DFT-r2SCAN run on Ta2CoB2 (Immm, #71) finished: formation energy per atom = -0.69 eV atom⁻¹
DFT-r2SCAN run on NdRuSn3 (Pm-3n, #223) (remark: 4f levels left out) finished: calculated fundamental gap including spin–orbit effects = 0.00 eV
DFT-r2SCAN run on Sr3BO5 (I4/mcm, #140) finished: per-atom electron population of the occupied B(2p) states = 0.9, band center ε_2p − E_F of occupied B states = -4.45 eV, per-atom electron population of the occupied O(2p) states = 5.1, band center ε_2p − E_F of occupied O states = -1.99 eV
DFT-r2SCAN run on Mo2Ni3Si (P63/mmc) (remark: metallic, and in good metals electrons carry most of the heat) finished: K/μ = 1.85, speed of sound (longitudinal) = 7.02 km/s, transverse wave speed c_T = 3.94 km/s, Debye sound velocity v_D = 4.38 km/s, Debye temperature = 569 K, amorphous limit of the lattice thermal conductivity = 1.6 W/(m·K)